First-principles data

HSE06, of the electrons alone, at long wavelengths predicts that PbTaF7 [P21/m] has a linear birefringence of 0.032 and a refractive index n of 1.627.
r²SCAN, of the electrons alone, at long wavelengths predicts that AgSb2Se3Br [C2/m] has a linear birefringence of 1.444 and a refractive index n of 3.691.
r²SCAN, of the electrons alone, at long wavelengths gives LiAuS [Cmcm] a linear birefringence of 0.775.
r²SCAN, of the electrons alone, at long wavelengths predicts that tin(II) iodide [Pnma] has a linear birefringence of 0.301 and a refractive index n of 2.580.
r²SCAN, of the electrons alone, at long wavelengths predicts that Te3O5F2 [P21] has a linear birefringence of 0.229 and a refractive index n of 2.017.
r²SCAN, of the electrons alone, at long wavelengths predicts that double perovskite cesium sodium scandium chloride has a linear birefringence of 0.000 and a refractive index n of 1.690.
r²SCAN, of the electrons alone, at long wavelengths predicts that bismuth telluroiodide [P3m1] has a linear birefringence of 0.767 and a refractive index n of 3.235.
r²SCAN, of the electrons alone, at long wavelengths predicts that ZrO(C4O4) [P1] has a linear birefringence of 0.449 and a refractive index n of 1.955.
r²SCAN, of the electrons alone, at long wavelengths predicts that lithium metaphosphate [Cc] has a linear birefringence of 0.041 and a refractive index n of 1.457.
r²SCAN, of the electrons alone gives 6R-lead(II) iodide [R-3m] a linear birefringence of 0.309 and a refractive index n of 2.346. In the lab, PbI2 (P-3m1) shows a refractive index of 2.7.
r²SCAN, of the electrons alone predicts that Cs2LaLuS4 [P-3m1] has a linear birefringence of 0.135 and a refractive index n of 2.150.
r²SCAN, of the electrons alone, at long wavelengths predicts that Tl4SnS3 [P4/ncc] has a linear birefringence of 0.316 and a refractive index n of 3.472.
r²SCAN, of the electrons alone, at long wavelengths gives RuOsGe3 [Pnc2] a linear birefringence of 0.202 and a refractive index n of 4.646.
r²SCAN, of the electrons alone, at long wavelengths gives MgInCl3 [R-3c] a linear birefringence of 0.005 and a refractive index n of 1.968.
HSE06, of the electrons alone, at long wavelengths gives CsTa(BO3)2 [R-3m] a linear birefringence of 0.195 and a refractive index n of 1.726.
r²SCAN, of the electrons alone, at long wavelengths predicts that Ba2ZnSi2O7 [C2/c] has a linear birefringence of 0.024 and a refractive index n of 1.736.